Calculated properties

At the PBEsol+D3(BJ)-ATM+SOC level, InSe4Ta in Cmmm, #65 (remark: doubtful: it includes the strain energy of another functional's geometry) shows a ΔHf of -0.4 eV/atom.
According to GGA-PBE, Ag3Co3Sn2 in R-3m, #166 has a ΔHf of 0.2 eV/atom.